{"formula": "amorphous mixed oxide of indium, gallium and zinc in the atomic proportions 10:1:1", "case": "In atom (with a share of the trapped electrons; neighbours O at 2.06, 2.15, 2.30 and 2.40 Å; H at 1.75 Å; nearest metal Ga at 3.24 Å; 1.75 Å from the defect) at an O vacancy with one H 2.7 Å away (charge -1; as H on metal; the missing O was bonded to 3 In; the metals nearest to the vacant site are Ga at 1.6 Å, In at 2.1 Å, In at 2.1 Å, In at 2.2 Å and In at 3.9 Å)", "xc": "LAK ΔSCF on r²SCAN geometries", "remark": "not checked against measurements; a learned potential made the glass; it may ionize in a larger cell; metals trap two of the electrons, and in HSE06 such forms are almost never as stable as charge +1; without the cell's charged background, about 0.2 eV higher per unit of positive charge", "EB(In 3d) − ⟨EB(In 3d, defect-free film)⟩ [eV]": -0.06}